Simulation summary

- gaseous ZrCl(NH2)2, name: diamidochlorozirconium: ωB97M-V//ωB97X-D3(BJ) (remark: not checked against measurements) vertical IE 6.52 eV, IE_ad 6.42 eV, vertical electron affinity (VEA) 0.30 eV, EA (adiabatic) 0.47 eV, VDE of the anion 0.57 eV
- gaseous RuEt, name: ethylruthenium: r2SCAN-D4//ωB97X-D3(BJ) (remark: not checked against measurements; a species has a lower, rearranged form) vertical IE 7.26 eV, adiabatic ionization energy (AIE) including structural rearrangement of the cation 6.75 eV, vertical electron affinity (VEA) 0.71 eV, EA (adiabatic) 0.73 eV
- gaseous Ga(MeCp), name: (methylcyclopentadienyl)gallium: ωB97M-V//ωB97X-D3(BJ) (remark: not checked against measurements) vertical IE 8.42 eV, IE_ad 7.83 eV
- gaseous Zr(OEt)4, name: tetraethoxozirconium: PBE0-D3(BJ)//ωB97X-D3(BJ) (remark: not checked against measurements) vertical IE 8.81 eV, IE_ad 8.53 eV